ThRh₂In (space group P6₃/mmc) was studied in r2SCAN, where its formation energy equals -0.80 eV per atom.

ScPtGa (space group Pnma) was studied in r2SCAN, where its density equals 9.93 g/cm^3, its ΔE vs. competing phases equals -68 meV atom⁻¹, its cohesive energy per atom equals 5.32 eV per atom and its electronic density of states at the Fermi level N(EF) equals 0.43 per eV per atom.